DFT-PBEsol gives the band of the rock of CH3 bonded to Si (mixed with the antisymmetric Si-C stretch of CH3 bonded to Si; the 3rd highest in wavenumber of 3 such; 2 modes per cell) at the reacting site after the step Si-H* + SiMe3(NMe2) → Si-SiMe3* + HNMe2 on Si(110) slab with a single H atom adsorbed on every top-layer atom (A$_{cell}$ = 1.3 nm²) (remark: not checked against measurements; the product may have lower forms) an infrared intensity (per cell, field normal to the surface) of 0.0 km/mol.

r2SCAN+rVV10 gives the band of the rock of CH3 bonded to C (mixed with the C-C stretch of CH2 bonded to C and Si; skeletal bend at Si bonded to C and three O; the lower in wavenumber of 2 such; one mode per cell) at the reacting site after the step O-H* + Si(nPr)(OMe)3 → O-Si(nPr)(OMe)2* + MeOH on a-SiO$_{2}$ (4.1 OH/nm²) (A$_{cell}$ = 1.5 nm²) (remark: not checked against measurements; one small patch, and a learned potential made the glass; the product may have lower forms) an infrared intensity (per cell, field normal to the surface) of 4.4 km/mol.

rev-vdW-DF2 predicts that the band of the rock of NH2 bonded to Si (the lower in wavenumber of 2 such; one mode per cell) at the reacting site after the step N-MoF5* + NH3 → N-MoF4(NH2)* + HF (earlier: MoF6 binds at N-H and loses F as HF; one surface proton had also moved) on β-Si$_{3}$N$_{4}$(0001) with 6.0 NH$_{2}$/nm² and 6.0 NH/nm² (A$_{cell}$ = 1.5 nm²) (remark: not checked against measurements; the product may have lower forms; less sure, as it couples to atoms that were held) has an infrared intensity (per cell, field normal to the surface) of 0.2 km/mol.